formula  space group  functional  result
Hf2N2Po  No. 71  HSE06  theoretical least direct gap 1.05 eV; theoretical band gap with spin-orbit coupling 0.75 eV; density 9.98 g/cm³; energy above competing phases 32 meV/atom
Bi2VSbO6(SeO4)2  No. 163  r2SCAN+rVV10  formation energy -1.29 eV per atom